With r2SCAN+rVV10, we obtain for Tl₂Hg₃Se₄ (space group C2/c) a hole mass (at 12° from the normal to the ab plane) of 0.70 m_e, a hole mass (along b) of 1.2 m_e and a hole mass (at 12° from a) of 1.5 m_e.

With r2SCAN, we obtain for Mg₄NiBi (space group Immm) a states at Fermi level with spin-orbit coupling of 0.42 per eV per atom.

With r2SCAN+rVV10, we obtain for Rb₂YInI₆ (space group R3) a mean Bader basin volume (Rb) of 32.2 Å³, a mean Bader basin volume (Y) of 15.9 Å³, a mean Bader basin volume (In) of 31.1 Å³ and a mean Bader basin volume (I) of 56.1 Å³.

With r2SCAN+U, we obtain for Ni₃Sb₄O₆F₆ (space group I-43m) an electrons per atom (filled shells, O 2p) of 5.1, a band centre from the valence band top (filled shells, O 2p) of -2.89 eV, an electrons per atom (filled shells, F 2p) of 5.7 and a band centre from the valence band top (filled shells, F 2p) of -2.80 eV.